DFT results

Within HISS, a Si dangling bond (backed by two O and one Si) with added S near the interface of SiO2 on Si(001) (model 2) (0.9 Å from interface 1 on the amorphous SiO2 side) (remark: one site in one model; one charge is only metastable; a lower structure may be missing; the passivant also bonds to other atoms; includes a wider rearrangement of the stack; its rebonding leaves an atom further out short of a bond; the same calculation in HSE06 missed its lab check) is found to have an ε(+1/0) − E_VBM, Si of -1.46 eV.

O-vacancy defect near the interface between Al2O3 and Si(001) (5.3 Å into amorphous Al2O3 from interface 2, the lower (001) face of Si against Al2O3, site bonded to 3 Al) was studied in DFT-r2SCAN (remark: one site in one model; one charge is only metastable; includes a wider rearrangement of the stack; not converged with the cell's size; a lower structure may be missing; the same calculation in HSE06 missed its lab check), where its ε(+2/+1) − E_VBM, Si equals 1.04 eV.

Within DFT-HSE06, interstitial oxygen near the interfaces of a HfO2/SiO2 bilayer dielectric on Si(001) (0.9 Å into the amorphous HfO2 from interface 2, the first interface of SiO2 with HfO2, bonded to 1 Hf + 1 O + 1 Si at charge 0, bonded to 1 Hf + 2 Si at charge -2) (remark: one site in one model; one charge is only metastable; includes a wider rearrangement of the stack; the defect moves or rebonds away from this site; not converged with the cell's size; its depth differs with its charge; this method missed its lab check) is found to have an ε(0/-2) − E_VBM, Si of -1.00 eV, a (0/-2) charge transition level below the CBM of Si of 2.13 eV, an ε(0/-2) − E_VBM, a-SiO2 of 2.50 eV, an E_C − E_t (0/-2, a-SiO2) of 4.97 eV, an ε(0/-2) − E_VBM, a-HfO2 of 2.19 eV and an E_C − E_t (0/-2, a-HfO2) of 3.36 eV.

Within TASK, interstitial Cl near the Si(001)/Si4O5N2 interface (depth 0.1 Å in Si (interface 2), bonded to 1 Si in charge state +1 and to 1 Si in charge state -1) (remark: one site in one model; includes a wider rearrangement of the stack; the defect moves or rebonds away from this site; not converged with the cell's size; the same calculation in HSE06 missed its lab check) is found to have an ε(+1/-1) − E_VBM, Si of 0.36 eV.